{"formula": "LiRhSe₂", "sg": "P-3m1", "xc": "r²SCAN", "theoretical lowest direct bandgap [eV]": 0.938}
{"formula": "Pt₃Cu₄", "sg": "R3m", "case": "biaxially strained by -1% in the (0001) plane", "xc": "r²SCAN", "mean density of states in a window of roughly ±0.2 eV centred on EF [states/eV per atom]": 0.430, "E(ε) − E(0) [meV per atom]": 3.323, "mean in-plane stress σ∥ (positive = tensile) [GPa]": -4.101}
{"formula": "Pd₅ZnSb", "sg": "P4/mmm", "xc": "r²SCAN", "atomic volume [A^3/atom]": 16.5}
{"formula": "barium zincate", "sg": "P4/nmm", "xc": "HSE06+BSE", "BSE refractive index at 589 nm": 2.160}
{"formula": "cesium hexafluoroosmate(V)", "sg": "R-3m", "case": "[1-100] axis strained uniaxially by -0.5%", "xc": "r²SCAN", "remark": "doubtful", "average electron effective mass [m₀]": 5.38}
{"formula": "Ir₅CoAl₄", "sg": "P4/mmm", "case": "P = 10 GPa", "xc": "GGA-PBEsol", "lattice constant a [angstrom]": 2.936, "unit-cell edge length c [angstrom]": 14.79, "density [g/cm^3]": 14.69, "mean NN distance [angstrom]": 2.532, "shortest Al–X distance (X in the first shell) [angstrom]": 2.513, "first-shell Al bond distance (max.) [angstrom]": 2.998}
{"formula": "NbV₂S₂Se₄", "sg": "P3m1", "case": "non-spin-polarized", "xc": "HLE17", "theoretical electronic band gap [eV]": 0.00}
{"formula": "Na6AsPS8", "sg": "Pm", "case": "-2% uniaxial strain along [001]", "xc": "vdW-DF-cx", "remark": "doubtful", "hole conductivity effective mass (directional harmonic mean) [m₀]": 2.551}
{"formula": "PtNi₂CuCo₄", "sg": "P4mm", "xc": "GGA-PBEsol", "bulk modulus [GPa]": 227}
{"formula": "VSn₃Se₈", "sg": "P-3m1", "xc": "DFT-LDA", "remark": "doubtful: it includes the strain energy of another functional's geometry", "enthalpy of formation [eV/atom]": -0.36}
{"formula": "antimony(III) telluride", "sg": "R-3c", "case": "[1-100] axis strained uniaxially by -1%", "xc": "SevenNet-l3i5 (machine-learned potential)", "E(ε) − E(0) [meV per atom]": -1.463, "σ (uniaxial, tension positive) [GPa]": 0.150}
{"formula": "LaFeCuAl5", "sg": "Imm2", "xc": "HSE", "lowest ω_opt(Γ) (< 0 if imaginary) [cm^-1]": 102.3}
{"formula": "InB₄N₅", "sg": "Imm2", "xc": "r²SCAN", "onset of the high-absorption region (α ≥ 10/μm) [eV]": 4.490, "power reflection coefficient at 589 nm [%]": 16.11, "589 nm refractive index": 2.341, "extinction coefficient κ (λ = 589 nm)": 0.000, "193 nm refractive index": 2.517, "extinction coefficient κ (λ = 193 nm)": 0.387}
{"formula": "AlGeP", "sg": "P3m1", "xc": "DFT-LDA", "onset of the high-absorption region (α ≥ 10/μm) [eV]": 2.187, "power reflection coefficient at 589 nm [%]": 38.26, "589 nm refractive index": 4.209, "extinction coefficient κ (λ = 589 nm)": 0.369, "193 nm refractive index": 1.087, "extinction coefficient κ (λ = 193 nm)": 2.637}
{"formula": "NbVSe4", "sg": "Pm", "case": "on the lattice of NbMoSe4", "xc": "DFT-LDA", "mean density of states in a window of roughly ±0.2 eV centred on EF [states/eV per atom]": 0.970, "spin polarisation in the vicinity of the Fermi level [%]": -7.31, "max. atomic spin moment ms [μ_B]": 0.367}
{"formula": "La2YIn3S6", "sg": "C2/m", "xc": "GGA-PBEsol", "hole conductivity effective mass (directional harmonic mean) [m₀]": 0.324, "Hill-averaged shear modulus GH [GPa]": 22.15, "Hill Young's modulus EH [GPa]": 57.02, "Poisson's ratio (Hill)": 0.287, "polycrystalline longitudinal sound velocity [km s⁻¹]": 3.968}
{"formula": "Mg₂Hg₄SSe₅", "sg": "P3m1", "case": "biaxially strained by -1% in the (0001) plane", "xc": "SevenNet-l3i5 (machine-learned potential)", "atomic volume [A^3/atom]": 28.6}
{"formula": "Hf2Fe7", "sg": "C2/m", "xc": "N12", "magnetization M [μ_B/atom]": 1.49}
{"formula": "Na₃PuO₄", "sg": "Fmmm", "xc": "SOGGA", "max. atomic spin moment ms [μ_B]": 3.298}
{"formula": "Ta₅Rh", "sg": "Cmmm", "case": "[100] axis strained uniaxially by +1%", "xc": "r2SCAN+D3(BJ)-ATM", "atomic volume [A^3/atom]": 17.1}
{"formula": "LuWO₄", "sg": "I4₁/a", "xc": "GGA-PBEsol", "enthalpy of formation [eV/atom]": -2.67}
{"formula": "Ni₅Al₃", "sg": "P3m1", "case": "magnetic ordering: ferromagnetic", "measured": "Ni5Al3 (Cmmm): density = 6.7 g/cm³", "xc": "GGA-PBEsol", "lattice constant a [angstrom]": 2.640, "unit-cell edge length c [angstrom]": 15.79, "density [g/cm^3]": 6.524, "mean NN distance [angstrom]": 2.430}
{"formula": "Au3Cu7", "sg": "C2/m", "xc": "HSE", "enthalpy of formation [eV/atom]": -0.07}
{"formula": "Ag₂SrSnSe₄", "sg": "I-42m", "xc": "r²SCAN", "density [g/cm^3]": 5.659, "mean NN distance [angstrom]": 2.676, "lattice constant a [angstrom]": 7.308, "unit-cell edge length c [angstrom]": 8.109, "mean distance between the silver site and the 4 closest atoms [angstrom]": 2.695}
{"formula": "WCoNi6", "sg": "Fmmm", "xc": "HISS", "theoretical electronic band gap [eV]": 0.00}
{"formula": "Rb₃SbSeTe₃", "sg": "R3m", "xc": "PET-OMat-S (machine-learned potential)", "remark": "without LO-TO splitting", "ω_max(Γ) [cm^-1]": 229}
{"formula": "PdPtNiGa", "sg": "P4/nmm", "xc": "MACE-MPA-0 (machine-learned potential)", "lowest ω_opt(Γ) (< 0 if imaginary) [cm^-1]": 75.32}
{"formula": "Ni₃Sn₄", "sg": "P-3m1", "case": "in the unit cell of Ge₃Sn₄", "xc": "GGA-PBEsol", "remark": "doubtful: the average over energy may be far from the value at the Fermi level itself, and can even change the other way", "mean density of states in a window of roughly ±0.2 eV centred on EF [states/eV per atom]": 0.602}
{"formula": "Ti₃Rh₂Cu₂Al", "sg": "Pmm2", "xc": "HSE", "mean density of states in a window of roughly ±0.2 eV centred on EF [states/eV per atom]": 0.501}
{"formula": "ordered Rb₀.₅Li₁.₅S", "sg": "C2/m", "case": "+2.25% (100) biaxial strain, out-of-plane dimension fixed", "xc": "DFT-LDA", "E(ε) − E(0) [meV per atom]": 4.177, "mean in-plane stress σ∥ (positive = tensile) [GPa]": 1.490}
{"formula": "C₁₄H₁₈Br₂At₂N₂", "sg": "P-1", "xc": "GGA-PBEsol", "lowest ω_opt(Γ) (< 0 if imaginary) [cm^-1]": 21.25, "average high-frequency dielectric constant": 3.168, "directionally averaged long-wavelength refractive index": 1.780}
{"formula": "GaIn₅As₃Sb₃", "sg": "Pmm2", "case": "[100] axis strained uniaxially by +2.4%", "xc": "GGA-PBEsol", "remark": "doubtful: the gap is so narrow that the bands may be crossed or inverted", "theoretical electronic band gap [eV]": 0.02}